First-principles data

- baddeleyite (zirconium oxide), pair made of substitutional carbon on the oxygen site and substitutional niobium on the zirconium site (C_O–Nb_Zr), charge -2, spin 1/2, on the O site with 4 Zr at a mean 2.21 Å, about C1 symmetry, nucleus: O with 2 Zr at 2.03 to 2.12 Å and 1 Nb at 2.11 Å, 2.11 Å from the atom with the most spin: PBEsol on HSE06 geometries ¹⁷O A_iso 3.36 MHz, A_dip(¹⁷O) (A∥ = A_iso + 2A_dip) -1.27 MHz, ¹⁷O nuclear quadrupole coupling e²Qq/h -1.09 MHz, site spin magnetisation (Voronoi-cell integration) 0.024 electrons
- non-crystalline In–Ga–Zn oxide with [In]:[Ga]:[Zn] = 1:3:6, Ga atom (bonded to 4 O; 2.17 Å from the defect) at an O vacancy (charge +2; the missing O was bonded to 1 Ga and 3 Zn; nearest metals Zn at 2.0 Å, Zn at 2.0 Å, Ga at 2.2 Å, Zn at 2.8 Å and Ga at 3.0 Å): DFT (r2SCAN) (remark: not checked against measurements; a learned potential made the glass; includes a lasting rearrangement of the glass; without the cell's charged background, about 0.2 eV higher per unit of positive charge; with the core hole its sign may differ) initial-state gallium 1s core-electron binding energy minus its mean value in the film without defects 0.41 eV, defect-induced initial-state shift in the Ga 1s binding energy of the same atom 0.34 eV
- monoclinic gallia, substitutional potassium on the gallium site (K_Ga), charge +1, spin 3/2, on the Ga site with 4 O at a mean 1.84 Å, about C1 symmetry, nucleus: Ga with 6 O at 1.88 to 2.11 Å, 5.07 Å from the atom with the most spin: DD-PBE0 on HSE06 geometries (remark: a lower, rearranged state exists) e²qQ/h for ⁶⁹Ga -23.4 MHz, site spin magnetisation (Voronoi-cell integration) -0.010 electrons
- non-crystalline In–Ga–Zn oxide with [In]:[Ga]:[Zn] = 5:1:6, O atom (bonded to 1 In and 3 Zn; 2.65 Å from the defect) at interstitial H (charge -1; as a hydroxyl; nearest metals Zn at 2.3 Å, Zn at 2.4 Å, Zn at 2.5 Å, In at 2.9 Å and Zn at 2.9 Å): LAK on r2SCAN geometries (remark: such values missed their lab check; a learned potential made the glass; it may ionize in a larger cell; metals trap two of the electrons, and in HSE06 such forms are almost never as stable as charge +1; includes a lasting rearrangement of the glass) ¹⁷O NMR quadrupolar coupling parameter C_Q -1.50 MHz
- single Al atom adsorbed on Co(0001) at a biaxial strain of −1.5%: RPBE (remark: not checked against measurements) E_a for hopping along the fast-diffusion direction 0.037 eV
- aluminium (Fm-3m, #225), randomly distributed substitutional Ga on Al sites, c = 25.0/100 per lattice site, no phonons, direction-averaged: r2SCAN + Kubo-Greenwood on PBEsol geometries (remark: a cell changed shape, which a film might not allow) residual (zero-temperature) resistivity 3.3 μΩ cm, ρ_res/c (c = defect concentration) 0.13 μΩ cm per % of sites
- cyclo[CHCHCHCHCHCHCHCH]* → cyclo[CCHCHCHCHCHCHCH]* + H* step on η2-CuAl(001) (Al/Cu termination, axes b < c < a): harmonic transition-state theory on RPBE//rev-vdW-DF2 (remark: a much lower path may exist) log10 k_f(200 °C) in s⁻¹ -4.2, log10 k_f(300 °C) in s⁻¹ -1.1, log10 k_f(400 °C) in s⁻¹ 1.1, log10 of the reverse rate coefficient in s⁻¹ per surface site at 300 °C, for unit coverages of the reacting species 3.4, log10 of the reactive sticking coefficient at 300 °C -9.4
- amorphous SiO2 with 4.1 OH/nm², band of the Hf-N stretch of N bonded to two C and Hf (mixed with the skeletal bend at N bonded to two C and Hf; N-C stretch of CH2 bonded to C and N; the lower in wavenumber of 2 such; 2 modes per cell) at the reacting site before the step O-H* + O-Hf(NEtMe)3* → (O)2Hf(NEtMe)2* + HNEtMe (earlier: Hf(NEtMe)4 binds at O-H and loses NEtMe as HNEtMe), A_cell = 1.5 nm²: rev-vdW-DF2 (remark: such values missed their lab check in r2SCAN+rVV10; one small patch, and a learned potential made the glass) intensity-weighted band center in the harmonic approximation 501 cm-1
- bilayer of GaSe-type GaInS2 (S-Ga-In-S from the bottom) on GaSe in AbbA CbbC stacking, anion positions in capital letters, lowest plane first, strained to remove the lattice mismatch: optB86b-vdW (remark: not checked against measurements) valence band edge referenced to the upper vacuum level -6.150 eV, CB edge position vs. top vacuum level -4.870 eV
- molybdenum (Im-3m, #229), B_i-O_i defect pair, 3.54 Å pair in a 108-site cell, first shells of 6 Mo for B and 5 Mo for O, 1 host atom common to both: DFT (r2SCAN) (remark: not checked against measurements; the interaction reaches far, so further shells and periodic images may matter) E_b (positive if bound) 0.472 eV
- gallium zinc oxide (amorphous, 1 Ga per 1 Zn), H atom (neighbours Ga at 1.69 Å (which has 3 O), Zn at 1.83 Å (4 O); nearest O at 2.60 and 2.81 Å) at an O vacancy holding one H (charge 0; as H on metal; the missing O was bonded to 1 Ga and 2 Zn; nearest metals Ga at 1.7 Å, Zn at 2.0 Å, Zn at 2.1 Å, Ga at 2.9 Å and Zn at 3.3 Å): DFT (r2SCAN) (remark: a learned potential made the glass; it may ionize in a larger cell; this form is never the stable one in HSE06) N_s↑ − N_s↓ in the atom's PAW sphere 0.029 electrons
- RhAl (Pm-3m), Ru migration by the vacancy mechanism, starting from Ru on Al's site and a vacancy of Al, whose lowest pair has Ru moved to Rh's site: DFT (r2SCAN) Bader charge on Ru at the saddle point 0.13 e, Ru magnetic moment at the saddle point 1.93 μB, saddle-point relaxation volume 4.9 Å^3, d_min(Ru-Rh) at the TS 2.61 Å, d_min(Ru-Al) at the TS 2.87 Å
- Te-doped GaAlAs2 (P-4m2, 3.12% of As sites substituted, 6.8×10²⁰ cm⁻³), ordered alloy, neutral dopants in a periodic supercell, undoped r2SCAN lattice parameters, without SOC: DFT (r2SCAN) (remark: not checked against measurements; the sampled k-points may miss some valleys) electron Fermi energy referenced to the conduction band edge 0.420 eV
- indium gallium oxide (amorphous, 1 In per 5 Ga), O atom (bonded to 3 Ga; 2.60 Å from the defect) at interstitial H (charge +1; as a hydroxyl; nearest metals Ga at 2.3 Å, In at 2.6 Å, Ga at 2.7 Å, In at 2.9 Å and In at 2.9 Å): LAK on r2SCAN geometries (remark: such values missed their lab check; a learned potential made the glass) ¹⁷O NMR quadrupolar coupling parameter C_Q 5.36 MHz
- interstitial O near the interface of amorphous HfO2 on amorphous In3GaZn2O8, 0.3 Å into the amorphous In3GaZn2O8 from interface 2, bonded to 1 Hf + 1 In + 1 O at charge 0, bonded to 2 Hf + 1 In at charge -2, Fermi level at the VBM of amorphous In3GaZn2O8, against O2 molecules: hybrid DFT (HSE06) (remark: one site in one model; not converged with the cell's size; its depth differs with its charge; not checked against measurements) defect formation energy in charge state -1 3.68 eV
- β-Si3N4(0001) with 6.0 NH2/nm² and 6.0 NH/nm², band of the bend of NH bonded to two Si (the higher in wavenumber of 2 such; one mode per cell) at the reacting site after the step Ru(chd)(CO)3 → Ru(chd)(CO)2* + CO (chd = 1,3-cyclohexadiene), A_cell = 1.5 nm²: rev-vdW-DF2 (remark: such values missed their lab check in r2SCAN+rVV10; the product may have lower forms) harmonic vibrational frequency 1164 cm-1
- 4H-carborundum, substitutional chlorine on the carbon site (Cl_C), 4H structure, h site of the C sublattice, charge-neutral, 1 unpaired spin, 1×10²⁰ defects per cm³: r2SCAN + T-matrix and Boltzmann transport (remark: this method missed its lab check; leaves out scattering by the defect's spin or reorientation) average phonon-defect scattering rate at 2 THz due to the mass difference only 0.052 ns⁻¹, average phonon-defect scattering rate at 3 THz due to the mass difference only 0.28 ns⁻¹, average phonon-defect scattering rate at 4 THz due to the mass difference only 1.0 ns⁻¹, average phonon-defect scattering rate at 6 THz due to the mass difference only 7.9 ns⁻¹, average phonon-defect scattering rate at 8 THz due to the mass difference only 47 ns⁻¹, average phonon-defect scattering rate at 12 THz due to the mass difference only 23 ns⁻¹
- gallium zinc oxide (amorphous, 2 Ga per 1 Zn), Zn atom (bonded to 3 O at 1.83 to 1.90 Å), melt-quench model no. 6, without defects: r2SCAN with semicore states (remark: such values missed their lab check; a learned potential made the glass) C_Q(⁶⁷Zn) 61.8 MHz
- initially bare monoclinic WO3(001), after replacing 5.5 O per nm² by 2 Cl each, reaction O(surface) + 2 HCl(g) → 2 Cl(surface) + H2O(g), 1.08 nm² cell: r2SCAN+rVV10 (remark: not checked against measurements; a rebuilt layer, which a real surface needn't reach) mean energy change of the reaction on going from zero to this coverage -0.14 eV, interval-averaged reaction energy (coverage from 3.7/nm² to the current coverage) 1.06 eV
- bare Ge(100) in the p(2×2) buckled-dimer reconstruction, Si atom (in Cl5Si2; bonded to 3 Cl and Si) of reacted Si2Cl6 (split into Cl5Si2 (on Ge) and Cl (on Ge)), adsorbate coverage of 0.78 per nm²: HSE06 ΔSCF on r2SCAN+rVV10 geometries (remark: its lab check passed, but had no case like this; other products may be lower) binding energy E_b of the silicon 2p3/2 level with respect to the vacuum level of the surface without adsorbates (calibrated to one measured line) 107.67 eV
- CH3C(CH)NH2* → CH2C(CH)NH2* + H*, Al/Cu-terminated θ-CuAl2(101): r2SCAN+rVV10//rev-vdW-DF2 (remark: the same calculation in rev-vdW-DF2 missed its lab check) activation energy (E_a) relative to the adsorbed reactant state 1.22 eV
- antipolar orthorhombic (Pbca) HfO2 doped with 6.25 cat.% Lu, charge-compensated by oxygen vacancies on 1.56% of the O sites, in-plane cell vectors of the polar phase's (111) plane scaled by -2% biaxial strain, own orientation of lowest energy, one special quasi-random Hf30Lu2O63 cell: r2SCAN+rVV10 (remark: not checked against measurements) min(a_pc, b_pc, c_pc) 4.966 Å, middle pseudocubic lattice parameter 5.038 Å, largest of the three pseudocubic cell lengths 5.190 Å
- gas-phase protolytic ligand exchange between ReCl5 and HN(CH3)2 forming Re(N(CH3)2)Cl4 and HCl: PW6B95-D3(BJ)//ωB97X-D3(BJ) (remark: the same calculation in ωB97M-V missed its lab check on transition metals' reaction enthalpies; strong spin-orbit coupling is left out) heat of reaction ΔH at 298 K -56.6 kJ mol⁻¹
- the reaction (CH3)2NNH2* → N(CH3)2* + NH2* on Ru(0001) precovered with 3.1 Me-amd per nm², 1.59 nm² cell, Me-amd: N,N'-dimethylacetamidinate: rev-vdW-DF2 (remark: the barrier may be too high, as the path starts above the reactants' lowest state) TS bond distance of the cleaving N–N bond 1.86 Å, magnitude of the TS imaginary frequency with the slab atoms held fixed 410 cm-1, Q_ads^TS (Bader, net) -0.15 e, ZPVE correction to the forward barrier height -0.04 eV
- RuSi (Pm-3m), Ti on Ru's site, rich limits set by the pure elements or spontaneous vacancies, ignoring other compounds: DFT (r2SCAN) (remark: not checked against measurements) defect formation energy of dissolved Ti, Ru-rich chemical potentials, bulk Ti reference 0.37 eV, defect formation energy of dissolved Ti, Si-rich chemical potentials, bulk Ti reference 0.10 eV
- gaseous MoClI, name: chloroiodomolybdenum: binary-encounter-Bethe (BEB) theory on G0W0 levels//ωB97X-D3(BJ) (remark: not checked against measurements) total electron ionization cross section at 70 eV 14.8 Å², total electron ionization cross section at 100 eV 13.9 Å², total electron ionization cross section at 200 eV 10.5 Å², total electron ionization cross section at 500 eV 5.92 Å², total electron ionization cross section at 1000 eV 3.53 Å²
- monoclinic hafnium dioxide (P21/c, #14), pair made of substitutional sulfur on the oxygen site and interstitial hydrogen (S_O–H_i), O site with Hf coordination number 3 and average bond distance 2.08 Å, supercell moment 0 μB for charge +3, 1 μB for charge +2: hybrid DFT (HSE06) (remark: it has rearranged away from the named sites; one charge is never the lowest (negative U); such values missed their lab check) emission FWHM at 0 K for electron capture in charge state +3 0.59 eV
- amorphous In-Ga oxide (In:Ga = 3:1), In atom (neighbours O at 2.07, 2.12, 2.25, 2.25 and 2.35 Å; nearest metal Ga at 3.24 Å; 3.9 Å from the defect) at an O vacancy (charge +2; the missing O was bonded to 2 In and 1 Ga; nearest metals Ga at 2.0 Å, In at 2.5 Å, In at 3.0 Å, In at 3.2 Å and Ga at 3.4 Å): LAK on r2SCAN geometries (remark: such values missed their lab check, which had only other elements; a learned potential made the glass; includes a lasting rearrangement of the glass) ¹¹⁵In C_Q -225 MHz, asymmetry η_Q of the quadrupole coupling tensor 0.40
- rutile tin(IV) oxide, substitutional silicon on the tin site (Si_Sn), spin-polarized, total moment 1 μB at charge state +1 and 0 μB at charge state 0: DFT (r2SCAN) (remark: one charge would lose its carrier to a band; such energies were too low in their lab check) vertical PL energy, conduction band electron captured by the defect at q = +1 1.50 eV, vertical absorption energy for exciting a valence band electron to the defect at charge +1 0.28 eV
- a (111) superlattice of perovskite CaTiO3 and CaZrO3, 1 and 1 cation planes in turn, stress-free, space group P21/c: r2SCAN+rVV10 (remark: not checked against measurements) ECN of Zr 6, Δr_max(Zr) from the ideal site 0.00 Å, average Ti bond length 1.966 Å, smallest nearest-neighbor distance around Ti 1.962 Å, ECN of Ti 6, Δr_max(Ti) from the ideal site 0.00 Å
- the reaction Al(CH2CHCH2)(C2H5)2* → Al(C2H5)2* + CH2CHCH2* on Al-terminated NiAl(100): optB88-vdW//rev-vdW-DF2 (remark: the same calculation in rev-vdW-DF2 missed its lab check) activation energy (E_a) relative to the adsorbed reactant state 0.16 eV, transition-state energy relative to the gas-phase reactant -2.73 eV
- zinc-blende gallium monoarsenide, pair made of substitutional magnesium on the gallium site and substitutional selenium on the arsenic site (Mg_Ga–Se_As), net charge 0 e: DFT (r2SCAN) (remark: such values missed their lab check, which had only other elements; one k-point can split like atoms by about 0.3 eV) initial-state Ga 2p core-level binding-energy shift relative to the perfect crystal, averaged over 3 atoms 3.1 Å from the defect center 0.38 eV, initial-state Ga 2p core-level binding-energy shift relative to the perfect crystal, averaged over 2 atoms 5.1 Å from the defect center -0.11 eV